DFT (r2SCAN) gives interstitial H at the Σ3 (112)[1-10] symmetric tilt grain boundary in RhAl with the CsCl structure (minimum-energy interstitial configuration, one solute per 0.87 nm²) (remark: not checked against measurements) a segregation energy from the RhAl lattice interior, interstitial reference site (negative = stable segregation) of -1.02 eV.